At the DFT (r2SCAN) level, a Ga atom (bonded to 4 O; 2.60 Å from the defect) at interstitial H (charge +1; as a hydroxyl; nearest metals Ga at 2.4 Å, Ga at 2.6 Å, In at 2.7 Å, In at 2.8 Å and In at 2.8 Å) in amorphous InGaZnO4 (remark: not checked against measurements; a learned potential made the glass; without the cell's charged background, about 0.2 eV higher per unit of positive charge; with the core hole its sign may differ) shows a Ga 1s binding energy shift in the initial-state approximation, relative to the Ga mean in the pristine film of 0.20 eV and an initial-state ΔBE(Ga 1s) vs. the same atom without the defect of 0.18 eV.